compound	system	functional	remark	lowest segregation energy, referenced to a substitutional site in bulk Mo (negative values favour segregation) [eV]
rhenium at the Σ5 (001) twist grain boundary in body-centered cubic molybdenum	one segregated atom for every 0.99 nm² of boundary	RPBE	the same calculation in r2SCAN missed its lab check	-0.43